crystal; symmetry; system; method; remark; smallest-magnitude principal value of the ¹⁷O hyperfine tensor [MHz]; oxygen-17 hyperfine interaction tensor eigenvalue with the middle absolute value [MHz]; largest-magnitude principal value of the ¹⁷O hyperfine tensor [MHz]; core spin-polarisation contribution to A_iso(¹⁷O) [MHz]
quartz (SiO2); P3_221; Ir_Si center, charge -3, spin 1, about C1 symmetry, nucleus: O with 2 Si at 1.58 to 1.68 Å, 3.23 Å from the atom with the most spin; DFT-HSE06; the ground state is unsure; -6.86; -6.87; -10.4; 0.61